First-principles data

compound & space group & case & method & remark & result \\
\hline
barium hexatitanate (BaTi$_6$O$_{13}$) & #2 & conduction electrons & HSE06 + spin-orbit coupling & The electrons are so heavy that they may hop rather than move in bands, which the calculation assumes & highest power factor over relaxation time (600 K) 13 ×10¹⁰ W/(m K² s); highest power factor over relaxation time (900 K) 13 ×10¹⁰ W/(m K² s) \\
ordered HgTe$_{0.8}$Se$_{0.2}$ & #160 & hole carriers & r2SCAN + spin-orbit coupling & The undoped crystal's own electrons and holes change the coefficient by 10 μV/K or more up to 10¹⁹ per cm³ at 300 K, up to 10²⁰ at 600 K and up to 10²⁰ at 900 K, and the second set's often at heavier doping and lower temperature too. Those values, of which some even have their sign reversed, hang on the overlap, and on giving electrons and holes the same relaxation time. r2SCAN can close a real gap. HSE06 gives these bands no gap & highest power factor over relaxation time (300 K) 3.3 ×10¹⁰ W/(m K² s); highest power factor over relaxation time (600 K) 9.6 ×10¹⁰ W/(m K² s); highest power factor over relaxation time (900 K) 19 ×10¹⁰ W/(m K² s) \\
Ba$_5$Sb$_2$OSe & #123 & conduction electrons & HSE06 + spin-orbit coupling & - & highest power factor over relaxation time (300 K) 7.0 ×10¹⁰ W/(m K² s); highest power factor over relaxation time (600 K) 20 ×10¹⁰ W/(m K² s); highest power factor over relaxation time (900 K) 35 ×10¹⁰ W/(m K² s) \\
La$_2$Ti$_2$O$_5$Se$_2$ & #12 & conduction electrons & r2SCAN + spin-orbit coupling & The undoped crystal's own electrons and holes change the coefficient by 10 μV/K or more up to 10¹⁹ per cm³ at 900 K, and the second set's often at heavier doping and lower temperature too. Those values hang on the gap, and on giving electrons and holes the same relaxation time. r2SCAN usually makes a gap too narrow. HSE06 gives these bands a gap of 1.50 eV & highest power factor over relaxation time (600 K) 16 ×10¹⁰ W/(m K² s) \\
Hg3SiS2F6 & P-3m1 & holes & HSE06 + spin-orbit coupling & - & highest power factor over relaxation time (300 K) 14 ×10¹⁰ W/(m K² s); highest power factor over relaxation time (600 K) 28 ×10¹⁰ W/(m K² s); highest power factor over relaxation time (900 K) 35 ×10¹⁰ W/(m K² s) \\
Ca$_4$NiO$_6$ & #167 & hole carriers & HSE06 + spin-orbit coupling & The holes are so heavy that they may hop rather than move in bands, which the calculation assumes & highest power factor over relaxation time (300 K) 14 ×10¹⁰ W/(m K² s); highest power factor over relaxation time (600 K) 18 ×10¹⁰ W/(m K² s); highest power factor over relaxation time (900 K) 18 ×10¹⁰ W/(m K² s) \\
lithium aluminium chloride (LiAlCl$_4$) & #14 & hole carriers & r2SCAN + spin-orbit coupling & The holes are so heavy that they may hop rather than move in bands, which the calculation assumes & highest power factor over relaxation time (300 K) 6.6 ×10¹⁰ W/(m K² s); highest power factor over relaxation time (600 K) 7.5 ×10¹⁰ W/(m K² s); highest power factor over relaxation time (900 K) 7.5 ×10¹⁰ W/(m K² s) \\
Ba$_3$Al$_4$O$_9$ & #2 & hole carriers & HSE06 + spin-orbit coupling & The holes are so heavy that they may hop rather than move in bands, which the calculation assumes & highest power factor over relaxation time (600 K) 4.7 ×10¹⁰ W/(m K² s); highest power factor over relaxation time (900 K) 5.7 ×10¹⁰ W/(m K² s) \\
ordered CdSe$_{0.2}$S$_{0.8}$ & #160 & hole carriers & HSE06 + spin-orbit coupling & - & highest power factor over relaxation time (with a coefficient of at least 100 microvolt per K, 900 K) 14 ×10¹⁰ W/(m K² s) \\
CsCu2ICl2 & P21/m & holes & HSE06 + spin-orbit coupling & - & highest power factor over relaxation time (300 K) 5.6 ×10¹⁰ W/(m K² s); highest power factor over relaxation time (600 K) 7.8 ×10¹⁰ W/(m K² s); highest power factor over relaxation time (900 K) 8.0 ×10¹⁰ W/(m K² s) \\
Ba2TiSnO6 & Fm-3m & electrons & HSE06 + spin-orbit coupling & - & highest power factor over relaxation time (with a coefficient of at least 100 microvolt per K, 300 K) 8.0 ×10¹⁰ W/(m K² s) \\
TiCoRuAl & F-43m & holes & HSE06 + spin-orbit coupling & - & highest power factor over relaxation time (300 K) 10 ×10¹⁰ W/(m K² s); highest power factor over relaxation time (600 K) 29 ×10¹⁰ W/(m K² s); highest power factor over relaxation time (900 K) 60 ×10¹⁰ W/(m K² s) \\
In2TeSe & P-6m2 & holes & HSE06 + spin-orbit coupling & - & highest power factor over relaxation time (900 K) 15 ×10¹⁰ W/(m K² s) \\
8H-carborundum & #186 & conduction electrons & HSE06 + spin-orbit coupling & - & highest power factor over relaxation time (300 K) 9.2 ×10¹⁰ W/(m K² s); highest power factor over relaxation time (600 K) 29 ×10¹⁰ W/(m K² s); highest power factor over relaxation time (900 K) 49 ×10¹⁰ W/(m K² s) \\
NaBeSb & P63/mmc & holes & HSE06 + spin-orbit coupling & - & highest power factor over relaxation time (with a coefficient of at least 100 microvolt per K, 900 K) 41 ×10¹⁰ W/(m K² s) \\
Ba(BF$_4$)(PF$_6$) & #189 & hole carriers & HSE06 + spin-orbit coupling & The holes are so heavy that they may hop rather than move in bands, which the calculation assumes & highest power factor over relaxation time (300 K) 2.8 ×10¹⁰ W/(m K² s); highest power factor over relaxation time (600 K) 2.6 ×10¹⁰ W/(m K² s) \\
Sr2YSbO6 & P21/c & holes & HSE06 + spin-orbit coupling & The holes are so heavy that they may hop rather than move in bands, which the calculation assumes & highest power factor over relaxation time (900 K) 26 ×10¹⁰ W/(m K² s) \\
2H-tungsten(IV) sulfide & #194 & hole carriers & r2SCAN + spin-orbit coupling & The undoped crystal's own electrons and holes change the coefficient by 10 μV/K or more up to 10¹⁸ per cm³ at 900 K, and the second set's often at heavier doping and lower temperature too. Those values hang on the gap, and on giving electrons and holes the same relaxation time. r2SCAN usually makes a gap too narrow. HSE06 gives these bands a gap of 1.60 eV & highest power factor over relaxation time (300 K) 4.2 ×10¹⁰ W/(m K² s); highest power factor over relaxation time (600 K) 13 ×10¹⁰ W/(m K² s) \\
Pb$_2$Bi$_2$Se$_5$ & #164 & hole carriers & HSE06 + spin-orbit coupling & - & highest power factor over relaxation time (600 K) 60 ×10¹⁰ W/(m K² s); highest power factor over relaxation time (900 K) 80 ×10¹⁰ W/(m K² s) \\
hexagonal strontium monoaluminate & #173 & hole carriers & r2SCAN + spin-orbit coupling & - & highest power factor over relaxation time (600 K) 5.9 ×10¹⁰ W/(m K² s); highest power factor over relaxation time (900 K) 6.8 ×10¹⁰ W/(m K² s) \\
Sb$_4$SiTe$_7$ & #164 & hole carriers & r2SCAN + spin-orbit coupling & The undoped crystal's own electrons and holes change the coefficient by 10 μV/K or more up to 10¹⁸ per cm³ at 300 K, up to 10¹⁹ at 600 K and up to 10²⁰ at 900 K, and the second set's often at heavier doping and lower temperature too. Those values hang on the gap, and on giving electrons and holes the same relaxation time. r2SCAN usually makes a gap too narrow. HSE06 gives these bands a gap of 0.08 eV & highest power factor over relaxation time (300 K) 20 ×10¹⁰ W/(m K² s); highest power factor over relaxation time (600 K) 34 ×10¹⁰ W/(m K² s) \\
dirubidium chromate (Rb$_2$CrO$_4$) & #62 & hole carriers & r2SCAN + spin-orbit coupling & The holes are so heavy that they may hop rather than move in bands, which the calculation assumes & highest power factor over relaxation time (600 K) 7.8 ×10¹⁰ W/(m K² s); highest power factor over relaxation time (900 K) 6.6 ×10¹⁰ W/(m K² s) \\
KLiO & #64 & hole carriers & HSE06 + spin-orbit coupling & - & highest power factor over relaxation time (300 K) 32 ×10¹⁰ W/(m K² s); highest power factor over relaxation time (600 K) 47 ×10¹⁰ W/(m K² s); highest power factor over relaxation time (900 K) 49 ×10¹⁰ W/(m K² s) \\
calcium zirconium trioxide (CaZrO$_3$) & #63 & hole carriers & HSE06 + spin-orbit coupling & - & highest power factor over relaxation time (300 K) 28 ×10¹⁰ W/(m K² s); highest power factor over relaxation time (600 K) 47 ×10¹⁰ W/(m K² s); highest power factor over relaxation time (900 K) 51 ×10¹⁰ W/(m K² s) \\
Zn$_3$Ta$_2$O$_8$ & #15 & hole carriers & HSE06 + spin-orbit coupling & - & highest power factor over relaxation time (600 K) 22 ×10¹⁰ W/(m K² s); highest power factor over relaxation time (900 K) 24 ×10¹⁰ W/(m K² s) \\
CaSnS$_2$ & #11 & conduction electrons & HSE06 + spin-orbit coupling & - & highest power factor over relaxation time (300 K) 3.1 ×10¹⁰ W/(m K² s); highest power factor over relaxation time (600 K) 9.7 ×10¹⁰ W/(m K² s) \\
strontium metagermanate (SrGeO$_3$) & #2 & hole carriers & r2SCAN + spin-orbit coupling & The holes are so heavy that they may hop rather than move in bands, which the calculation assumes & highest power factor over relaxation time (600 K) 6.0 ×10¹⁰ W/(m K² s); highest power factor over relaxation time (900 K) 5.7 ×10¹⁰ W/(m K² s) \\
ordered PbZr$_{0.8}$Ti$_{0.2}$O$_3$ & #8 & hole carriers & HSE06 + spin-orbit coupling & - & highest power factor over relaxation time (300 K) 7.2 ×10¹⁰ W/(m K² s); highest power factor over relaxation time (600 K) 19 ×10¹⁰ W/(m K² s); highest power factor over relaxation time (900 K) 35 ×10¹⁰ W/(m K² s) \\
alpha-magnesium pyrovanadate & - & conduction electrons & r2SCAN + spin-orbit coupling & The electrons are so heavy that they may hop rather than move in bands, which the calculation assumes & highest power factor over relaxation time (300 K) 3.2 ×10¹⁰ W/(m K² s); highest power factor over relaxation time (600 K) 3.3 ×10¹⁰ W/(m K² s); highest power factor over relaxation time (900 K) 3.1 ×10¹⁰ W/(m K² s) \\
zircon-type LuVO4 & I41/amd & holes & HSE06 + spin-orbit coupling & - & highest power factor over relaxation time (300 K) 13 ×10¹⁰ W/(m K² s); highest power factor over relaxation time (600 K) 33 ×10¹⁰ W/(m K² s); highest power factor over relaxation time (900 K) 47 ×10¹⁰ W/(m K² s) \\